We ran r²SCAN on the 193Ir Mössbauer spectrum of Ca₂IrAuC (P4/mmm, No. 123) and found that its Ir IS vs. Ir metal is 1.78 mm/s. We ran r²SCAN on the 119Sn Mössbauer spectrum of LaNiSn (Pnma, No. 62) and found that its tin isomer shift referenced to SnO₂ or CaSnO₃ is 1.77 mm/s, its electric quadrupole splitting at the tin nucleus is 0.28 mm/s, its principal EFG component Vzz at the Sn site is 2.95 ×10²¹ V/m² and its asymmetry parameter η of the Sn EFG tensor is 0.99. When Sr2MgRhO6 (I4/m) is calculated with r²SCAN, the K0 is 139 GPa. When SrLa₇ (Fm-3m, No. 225) is calculated with r²SCAN, the unscreened plasma energy of the conduction electrons is 2.72 eV, the lowest plasmon excitation energy is 7.35 eV, the localized surface plasmon resonance quality factor −ε1/ε2 at 633 nm is 0.65, the solar-weighted absorptance of an optically thick sample is 28 %, the daylight transmittance of a 10 nm film is 24 % and the interband ε2 averaged over 800–2500 nm is 53.